Simulation summary

Formula	Symmetry	System	Method	Remark	Total formation energy of the relaxed residual defects [eV]
Si₃N₄ (silicon nitride)	-	N knock-on, one simulation in a 182-atom β-Si₃N₄ cell at 0 K, 20.6 eV transferred to an atom outside the threefold axes with 3 bonds to Si, momentum directed along [0.1 -0.05 -0.05 1], 38° from the direction of a bonded neighbour, Si atom at forward distance 1.4 Å and lateral offset 1.1 Å	RPBE on r²SCAN geometries	not checked against measurements	10.50
SiC (silicon carbide)	P6₃mc	Si knock-on, polytype 4H, site: one of the inequivalent positions, coordination: 4 C, cell: 192 atoms at 0 K, recoil direction: [-0.2 -0.8 1 0.35], angle to bonded-neighbor direction: 54°, impact parameter: 0.7 Å to Si lying 4.3 Å ahead, recoil energy: 67.5 eV, one run	DFT-r2SCAN	not checked against measurements	17.93